Calculated properties

| compound | method | remark | result |
|---|---|---|---|
| the gas-phase reaction SiMe2(NMe2)2 + NH3 → SiMe2(NH2)(NMe2) + HNMe2 | PBE0-D3(BJ) | not checked against measurements | ΔH_298K for the reaction 4.3 kJ mol⁻¹; ΔrS(298 K, 1 bar) 31 J/(mol K) |
| formation of RuO2(OH)2 from RuO4 and H2 via gas-phase addition | CCSD(T)//ωB97X-D3(BJ) | not checked against measurements | 298 K reaction enthalpy -199.2 kJ mol⁻¹ |
| gas-phase reaction BH2Ph → BH + C6H6 | CCSD(T)//PBE0-D3(BJ) | not checked against measurements | ΔH_298K for the reaction 360.9 kJ mol⁻¹ |
| the gas-phase reaction Si(CH3)3(OC(CF3)(CHC(CF3)(O))) → Si(CH3)3(OC(CF3)(CHCO)) + CF3 | ωB97M-V//PBE0-D3(BJ) | not checked against measurements | ΔH_298K of reaction 346.2 kJ mol⁻¹ |
| the gas-phase reaction CH3N(CH3)CHCH2 → CH3NCHCH2 + CH3 | ωB97M-V//PBE0-D3(BJ) | - | ΔH_298K of reaction 290.4 kJ mol⁻¹ |
| the gas-phase reaction AsH2(SMe) → AsH + MeSH | ωB97M-V//PBE0-D3(BJ) in PySCF | not checked against measurements | ΔH_298K for the reaction 174.1 kJ mol⁻¹ |
| protonolysis reaction SiH3N(CH3)2(g) + HCl(g) → SiH3Cl(g) + HN(CH3)2(g) | PW6B95-D3(BJ)//ωB97X-D3(BJ) | - | 298 K reaction enthalpy -42.2 kJ mol⁻¹ |
| the gas-phase reaction HfCl3(NHiPr) → HfCl3(NH2) + propene | r2SCAN-D4//PBE0-D3(BJ) | not checked against measurements | ΔH_298K for the reaction 77.6 kJ mol⁻¹ |